DFT results

monoclinic Pt3PdGe2Si2 (Pm, monoclinic) (ε_[001] = +1.6%, uniaxial) was studied in r2SCAN meta-GGA, where its electronic density of states near the Fermi level (within about 0.2 eV) equals 0.245 states/eV per atom, its strain energy equals 1.937 meV/atom and its σ_uniaxial (tensile > 0) equals 2.576 GPa.
monoclinic Ga2O3 was studied in DFT (PBEsol), where its ΔEf equals -1.94 eV/atom. In experiments on it, the formation enthalpy is -1089.1 kJ/mol (β, monoclinic).
A sheet of Sb2S3 was studied in HSE06@PBE, where its electron affinity (EA) equals 3.84 eV.
Within DFT (PBEsol), HfSi5Ge6 (P-4m2) is found to have an electronic density of states near the Fermi level (within about 0.4 eV) of 0.233 states/eV per atom.
Within DFT-LDA, MgCd2ZnTe4 (P3m1) is found to have a volume per atom of 31.0 Å3/atom.
Al2PAs (P-4m2) (+1.5% shear strain between [001] and [110]) was studied in DFT (PBE), where its nearest-neighbor distance averaged over all atoms equals 2.420 Å, its min. As–1NN distance equals 2.458 Å and its distance from arsenic to the furthest atom in its first coordination sphere equals 2.469 Å.
orthorhombic BaPbO3 (Imma, orthorhombic) (+2.4% biaxial strain parallel to (001)) was studied in PBE+D3(BJ), where its theoretical minimum direct energy gap equals 0.341 eV.
cubic NaLaZr2O6 (Fm-3m, cubic) was studied in r2SCAN meta-GGA, where its energy per atom referenced to the Amm2 structure equals 98.58 meV/atom.
trigonal Sn4S5Se3 (P3m1, trigonal) (+2.4% biaxial strain parallel to (0001)) was studied in PBE+D3(BJ), where its strain energy equals 10.63 meV/atom and its avg. in-plane stress (+ = tension) equals 2.915 GPa.
orthorhombic LiBiTeO6 (Imma, orthorhombic) was studied in DFT (PBEsol), where its electron effective mass m* equals 0.37 m₀.
Within r2SCAN meta-GGA, monoclinic Co2TiAl4 (Cm, monoclinic) (-2.25% [001] uniaxial strain, lateral dimensions fixed) is found to have a nearest-neighbor distance averaged over all atoms of 2.479 Å, a min. Co–1NN distance of 2.428 Å and a distance from cobalt to the furthest atom in its first coordination sphere of 3.115 Å.
Ge7Si5 (P3m1) (+3% biaxial strain in the (10-10) plane) was studied in r2SCAN meta-GGA, where its volume per atom equals 22.6 Å3/atom.
half-Heusler TiPtGe (F-43m) was studied in PET-MAD-S 1.6 (machine-learned potential), where its ΔEf equals -0.98 eV/atom.
orthorhombic ZrCr3N4 (Cmmm, orthorhombic) (at 6 gigapascals) was studied in DFT (PBE), where its electronic density of states near the Fermi level (within about 0.2 eV) equals 0.448 states/eV per atom, its electron spin polarization in an energy window around EF equals 36.99 % and its maximum local spin moment equals 2.625 μB.
tetragonal SrPd2P2 (I4/mmm, tetragonal) was studied in rev-vdW-DF2, where its electronic density of states near the Fermi level (within about 0.2 eV) equals 0.383 states/eV per atom.
monoclinic CdSn5O6 (Cm, monoclinic) was studied in PBE+D3(BJ), where its ΔEf equals -1.23 eV/atom.